{"formula": "HgZn5Te6", "sg": "Pm", "xc": "Stillinger-Weber (force field)", "lowest Γ-point phonon frequency excluding acoustic modes (imaginary reported as negative) [1/cm]": 40.93}
{"formula": "ordered Ta1.5Nb0.5Se5", "sg": "Pm", "xc": "MACE-MPA-0 (machine-learned potential)", "cell volume per atom [Å³ per atom]": 28.3}
{"formula": "CdZn2SeTe2", "sg": "Cm", "case": "-2.4% biaxial strain in the (010) plane", "xc": "vdW-DF2", "reciprocal of the direction-averaged inverse hole effective mass [m_0]": 0.179}
{"formula": "HfZr2CN2", "sg": "P3m1", "case": "+1.2% uniaxial strain along [0001]", "xc": "GGA-PBEsol", "average Poisson strain [%]": -0.307}